optB88-vdW//rev-vdW-DF2 run on reaction SiH3CH3* → SiH2CH3* + H* on Si-terminated IrSi(011) (axes b < a < c) precovered with 4.4 PF3 per nm², 1.57 nm² cell (remark: the same calculation in rev-vdW-DF2 missed its lab check on clean surfaces' barriers; any barrier to entering the layer is left out) finished: ETS − E(gas-phase reactant) = -0.10 eV
r²SCAN+rVV10//rev-vdW-DF2 run on the reaction N2H4* → NH2NH* + H* on Mo(321) precovered with 1.2 C6H6 per nm², 1.67 nm² cell (remark: the same calculation in rev-vdW-DF2 missed its lab check on clean surfaces' barriers; any barrier to entering the layer is left out) finished: ETS − E(gas-phase reactant) = -1.32 eV
optB88-vdW//rev-vdW-DF2 run on the reaction CH3OH* → CH3O* + H* on Rh(111) precovered with 1.9 acac per nm², 1.57 nm² cell, acac: acetylacetonate (remark: the same calculation in rev-vdW-DF2 missed its lab check on clean surfaces' barriers; the barrier may be too high, as the path starts above the reactants' lowest state; any barrier to entering the layer is left out) finished: ETS − E(gas-phase reactant) = 0.11 eV
optB88-vdW//rev-vdW-DF2 run on reaction Ir(EtCp)(cod)* → Ir(cyclo[C(CHCH3)CHCHCHCH])(cod)* + H* on Ir(111) precovered with 5.6 CO per nm², 1.61 nm² cell, cod: 1,5-cyclooctadiene (remark: the same calculation in rev-vdW-DF2 missed its lab check on clean surfaces' barriers; the barrier may be too high, as the path starts above the reactants' lowest state; any barrier to entering the layer is left out; only an estimate, as no saddle converged) finished: ETS − E(gas-phase reactant) = -0.51 eV